Simulation summary

Ga3AlAs2P2 in Cmm2 by MS1 -> volume per atom 21.8 A^3/atom
BaHfAs2O8 in C2/m by DFT (PBEsol) -> Hill shear modulus 32.86 GPa, Hill-averaged Young's modulus 81.57 GPa, Poisson's ratio from the Hill-averaged bulk and shear moduli 0.241, polycrystalline P-wave velocity 4.300 km s⁻¹, polycrystalline transverse sound velocity 2.512 km s⁻¹
tetragonal Al<sub>5</sub>As<sub>4</sub>Sb in No. 82 by DFT (PBEsol) -> lowest zone-center optical phonon frequency (negative if imaginary) 94.37 cm^-1, ε<sub>∞</sub> (isotropic average) 10.21, Tr(κ<sub>L</sub>)/3 at room temperature 35.93 W/m-K, phonon thermal conductivity κ<sub>ph</sub> in the plane normal to c at room temperature 36.40 W/m-K, lattice contribution to the c-axis thermal conductivity at room temperature 35.01 W/m-K, isotropic average of the lattice thermal conductivity tensor at room temperature in the absence of isotopic disorder 36.25 W/m-K
orthorhombic In<sub>3</sub>AlPAs<sub>3</sub> in No. 25, P = 2 GPa by hybrid DFT (HSE06) -> volume per atom 25.5 A^3/atom
Ga3AlPSb3 in Cm by PET-OMat-S (machine-learned potential) -> Hill shear modulus 30.99 GPa, Hill-averaged Young's modulus 77.29 GPa, Poisson's ratio from the Hill-averaged bulk and shear moduli 0.247, empirical-model Hv 4.680 GPa, polycrystalline P-wave velocity 4.399 km s⁻¹, polycrystalline transverse sound velocity 2.550 km s⁻¹
orthorhombic Cs<sub>2</sub>Rb<sub>2</sub>TeHI in No. 44 by DFT (PBEsol) -> ε<sub>∞</sub> (isotropic average) 3.598, orientationally averaged refractive index in the long-wavelength limit 1.897
monoclinic Rb<sub>2</sub>InLuS<sub>4</sub> in No. 10 by DFT (PBEsol) -> polycrystalline transverse sound velocity 2.320 km s⁻¹, Debye temperature derived from elastic moduli 262.3 K
tetragonal TaPd<sub>2</sub>Ni in No. 123, (001) in-plane biaxial strain of -1.2% by hybrid DFT (HSE06) -> calculated band gap E<sub>g</sub> 0.00 eV
rhombohedral KSrP in No. 166 by PET-OMat-S (machine-learned potential) -> lowest zone-center optical phonon frequency (negative if imaginary) 81.29 cm^-1, Tr(κ<sub>L</sub>)/3 at room temperature 1.541 W/m-K, phonon thermal conductivity κ<sub>ph</sub> in the plane normal to c at room temperature 1.319 W/m-K, lattice contribution to the c-axis thermal conductivity at room temperature 1.985 W/m-K, isotropic average of the lattice thermal conductivity tensor at room temperature in the absence of isotopic disorder 1.544 W/m-K
tetragonal InTaO<sub>4</sub> in No. 88, in the BiTaO<sub>4</sub> lattice by DFT (r2SCAN) -> average nearest-neighbor distance 1.978 Å, ⟨d⟩ from the In site to its 8 NNs 2.423 Å
TiZrV2Si2 in I4mm by MACE-MPA-0 (machine-learned potential) -> volume per atom 15.4 A^3/atom
tetragonal Hf<sub>3</sub>Mn<sub>2</sub>Pd in No. 123 by r2SCAN-L -> E<sub>f</sub> -0.36 eV atom⁻¹
cubic Y<sub>2</sub>Ni<sub>6</sub>B in No. 225 by DFT (PBEsol) -> lowest zone-center optical phonon frequency (negative if imaginary) 80.91 cm^-1
cubic TiPd<sub>7</sub> in No. 225, (001) in-plane biaxial strain of -1.5% by GFN1-xTB (tight binding) -> strain energy per atom 2.166 meV per atom, average in-plane stress (tensile positive) -1.758 GPa
triclinic Mg<sub>3</sub>Hf<sub>4</sub>Zr<sub>2</sub> in No. 2, P = 1 GPa by hybrid DFT (HSE06) -> calculated band gap E<sub>g</sub> 0.00 eV
LaSc2NC2 in P-3m1, on the lattice of LaSc2NO2 by mBEEF -> calculated band gap E<sub>g</sub> 0.00 eV
TiRh3 in Pm-3m, +3% uniaxial strain along [001], other dimensions held by hybrid DFT (HSE06) -> DOS within ~0.2 eV of E<sub>F</sub> 0.619 states/eV per atom, Fermi velocity averaged over the Fermi surface 5.435 10⁵ m/s, strain energy per atom 15.07 meV per atom, uniaxial normal stress (compression negative) 11.44 GPa
MgHgS2 in Pmc21 by PET-OMAD-S (machine-learned potential) -> bulk elastic modulus 57 GPa
rhombohedral ZnHfO<sub>3</sub> in No. 148 by PBE0 -> calculated band gap E<sub>g</sub> 6.46 eV
rhombohedral SnB<sub>2</sub>TiS<sub>6</sub> in No. 148 by DFT (PBEsol) (remark: doubtful: the gap is so narrow that the bands may be crossed or inverted) -> calculated smallest direct gap 0.287 eV
trigonal Zr<sub>2</sub>Ru in No. 164 by DFT (PBEsol) -> bulk elastic modulus 152 GPa
cubic Sr<sub>6</sub>AlFeO<sub>2</sub> in No. 225, -1% axial strain in the [111] direction by DFT (r2SCAN) -> DOS within ~0.2 eV of E<sub>F</sub> 0.498 states/eV per atom, spin polarization P close to the Fermi level -54.78 %, largest atomic spin magnetic moment 2.772 Bohr magnetons
cubic Co<sub>2</sub>GaGe in No. 225, (001) in-plane biaxial strain of +4.5% by DFT (r2SCAN) (remark: without LO-TO splitting) -> highest optical phonon frequency at Γ 219 cm^-1
trigonal NbMoSeTe<sub>3</sub> in No. 156, under biaxial strain of +3% in the (0001) plane, other dimensions fixed by optB86b-vdW (remark: doubtful: a missing or small moment may come from starting with too little spin, or none) -> net spin moment 0.00 Bohr magnetons per atom